Computed values

At the DFT (r2SCAN) level, vacancy-trapped boron in hexagonal Zr (P6_3/mmc) (B adjacent to 6 Zr) (remark: rough, from a coarse k-mesh) shows a trace of the relaxation volume tensor of 3.3 Å^3. According to hybrid DFT (HSE06), Al on Zr's site next to Ta on Zr's site in monoclinic ZrO2 (P21/c) (in its lowest form at each charge) (remark: not checked against measurements) has a defect relaxation volume for q = 0 of -9.1 Å^3, a slope of the defect formation energy versus biaxial strain in the (001) plane (tensile positive) for charge state 0 of 257 meV/% and a slope of defect formation energy vs. axial tensile strain, uniaxial stress in the [100] direction, q = 0 of 62 meV/%. According to DFT (PBEsol), a B interstitial in B3 AlAs (in the most stable geometry along its diffusion pathway) (remark: a rival form or path lies close; not checked against measurements) has a relaxation volume for q = -1, EF at the VBM of 14.1 Å^3 and a ΔV_rel (q = -1, EF = EC) of 17.8 Å^3. At the DFT (r2SCAN) level, a Zr–C defect pair (Zr_Si–C_Si) in α-quartz O2Si (minimum-energy configuration at every charge state) (remark: not checked against measurements) shows a defect relaxation volume for q = 0 of -2.0 Å^3, a slope of the defect formation energy versus biaxial strain in the (001) plane (tensile positive) for charge state 0 of 1 meV/%, a minimum ∂E_form/∂ε over orientations, uniaxial tension along [100] with lateral relaxation, charge state 0 of -45 meV/% and a strain sensitivity of the defect formation energy under [100] uniaxial tensile stress, signed maximum over orientations (q = 0) of 79 meV/%. According to DD-r2SCAN, a Mg–Ca defect pair (Mg_Al–Ca_Al) in sapphire (Al2O3) (minimum-energy configuration at every charge state) (remark: the pair may not be bound; not checked against measurements) has a relaxation volume for q = -2, EF at the VBM of 17.4 Å^3, a ΔV_rel (q = -2, EF = EC) of 1.3 Å^3, a ∂E^f/∂ε_biax, (001) plane, tensile ε > 0, q = -2, EF = VBM of -740 meV/%, a dE_f/dε for uniaxial stress ∥ [100] (ε > 0 in tension, q = -2, EF = E_VBM, min. over orientations) of -275 meV/% and a max ∂E_form/∂ε for [100] uniaxial stress, tension positive, maximum taken over orientations, charge state q = -2, εF = VBM of -249 meV/%. At the DFT (PBEsol) level, a He interstitial in cubic Ta (Im-3m) (in the most stable geometry along its diffusion pathway) (remark: this method missed its lab check) shows a trace of the relaxation volume tensor of 5.5 Å^3. According to RPBE, the Mn–vacancy pair (V_Ni–Mn_Ni) in cubic Ni (Fm-3m) (in the most stable geometry along its diffusion pathway) (remark: a rival form or path lies close; this method missed its lab check) has a trace of the relaxation volume tensor of -1.6 Å^3. At the DD-r2SCAN level, Hf on the Ga site in cubic GaP (minimum-energy configuration at every charge state) (remark: not checked against measurements) shows a relaxation volume for q = +1, EF at the VBM of 13.0 Å^3, a ΔV_rel (q = +1, EF = EC) of 10.1 Å^3, a ∂E^f/∂ε_biax, (001) plane, tensile ε > 0, q = +1, EF = VBM of -84 meV/% and a dE^f/dε under [110] uniaxial tension, charge state +1, EF = EV of -41 meV/%. According to hybrid DFT (HSE06), Ge on La's site next to Zr on La's site in hexagonal La2O3 (P-3m1) (in its lowest form at each charge) (remark: not checked against measurements) has a relaxation volume for q = +2, EF at the VBM of -4.3 Å^3, a ΔV_rel (q = +2, EF = EC) of -2.6 Å^3, a ∂E^f/∂ε_biax, (001) plane, tensile ε > 0, q = +2, EF = VBM of 361 meV/%, a dE_f/dε for uniaxial stress ∥ [100] (ε > 0 in tension, q = +2, EF = E_VBM, min. over orientations) of 60 meV/% and a max ∂E_form/∂ε for [100] uniaxial stress, tension positive, maximum taken over orientations, charge state q = +2, εF = VBM of 65 meV/%. According to DFT (r2SCAN), C on O's site next to C on O's site in HfZrO4 (Pc) (an ordered alloy, in its lowest form at each charge) (remark: not checked against measurements) has a relaxation volume for q = +2, EF at the VBM of 7.5 Å^3, a ΔV_rel (q = +2, EF = EC) of 11.7 Å^3, a ∂E^f/∂ε_biax, (001) plane, tensile ε > 0, q = +2, EF = VBM of -96 meV/% and a dE^f/dε under [100] uniaxial tension, charge state +2, EF = EV of 2 meV/%. According to DFT (r2SCAN), a Zr–F defect pair (Zr_Sc–F_O) in bixbyite O3Sc2 (minimum-energy configuration at every charge state) (remark: not checked against measurements) has a defect relaxation volume for q = 0 of 7.2 Å^3, a lowest (most negative or least positive) strain derivative of the formation energy among defect orientations, (001) biaxial tension, q = 0 of -98 meV/%, an upper bound over defect orientations of the formation energy change per unit tensile biaxial strain in the (001) plane, defect charge 0 of -86 meV/%, a minimum ∂E_form/∂ε over orientations, uniaxial tension along [110] with lateral relaxation, charge state 0 of -49 meV/% and a strain sensitivity of the defect formation energy under [110] uniaxial tensile stress, signed maximum over orientations (q = 0) of -17 meV/%. At the DFT (r2SCAN) level, C on B's site next to C on N's site in BN (F-43m) (in its lowest form at each charge) (remark: not checked against measurements) shows a defect relaxation volume for q = 0 of 0.3 Å^3, a slope of the defect formation energy versus biaxial strain in the (001) plane (tensile positive) for charge state 0 of -11 meV/%, a minimum ∂E_form/∂ε over orientations, uniaxial tension along [110] with lateral relaxation, charge state 0 of -7 meV/% and a strain sensitivity of the defect formation energy under [110] uniaxial tensile stress, signed maximum over orientations (q = 0) of -4 meV/%. At the DFT (r2SCAN) level, a Be–B defect pair (Be_Si–B_Si) in 4H-CSi (minimum-energy configuration at every charge state) (remark: not checked against measurements) shows a relaxation volume for q = -1, EF at the VBM of -5.9 Å^3, a ΔV_rel (q = -1, EF = EC) of -6.2 Å^3, a ∂E^f/∂ε_biax, (001) plane, tensile ε > 0, q = -1, EF = VBM of 203 meV/%, a dE_f/dε for uniaxial stress ∥ [100] (ε > 0 in tension, q = -1, EF = E_VBM, min. over orientations) of 69 meV/% and a max ∂E_form/∂ε for [100] uniaxial stress, tension positive, maximum taken over orientations, charge state q = -1, εF = VBM of 101 meV/%. At the DFT (r2SCAN) level, a Sb–Pt defect pair (Sb_Si–Pt_Si) in diamond cubic Si (Fd-3m) (minimum-energy configuration at every charge state) (remark: the spin is unsure) shows a relaxation volume for q = -1, EF at the VBM of 10.7 Å^3, a ΔV_rel (q = -1, EF = EC) of 13.5 Å^3, a lowest (most negative or least positive) strain derivative of the formation energy among defect orientations, (001) biaxial tension, charge state -1, Fermi level at the valence band maximum of -202 meV/%, a max. slope of formation energy vs. (001) biaxial tensile strain across orientational variants of the defect, q = -1, EF = VBM of -22 meV/%, a dE_f/dε for uniaxial stress ∥ [110] (ε > 0 in tension, q = -1, EF = E_VBM, min. over orientations) of -110 meV/% and a max ∂E_form/∂ε for [110] uniaxial stress, tension positive, maximum taken over orientations, charge state q = -1, εF = VBM of 30 meV/%. At the DFT (r2SCAN) level, the rearranged configuration of C initially on the Ca site in tetragonal Al4Ca (I4/mmm) (remark: a host atom left its site as it relaxed; may depend on the cell's size) shows a relaxation volume in a 180-site supercell of -23.9 Å^3, a distance from the point-defect atom to the closest aluminum atom of 1.97 Å and a Δr(C) from the original site center of 2.24 Å. At the DFT (r2SCAN) level, a H–S defect pair (H_i–S_As) in CuAu-I ordered As2GaIn (chemically ordered alloy, most stable configuration at every charge state) (remark: not checked against measurements) shows a defect relaxation volume for q = 0 of 4.7 Å^3, a slope of the defect formation energy versus biaxial strain in the (001) plane (tensile positive) for charge state 0 of -36 meV/%, a minimum strain derivative of the defect formation energy over orientations, uniaxial tension along [100] of the tetragonal cell, charge state 0 of -40 meV/% and a max. dE_f/dε over orientations (uniaxial stress ∥ [100], tetragonal cell, tensile ε > 0, q = 0) of 4 meV/%.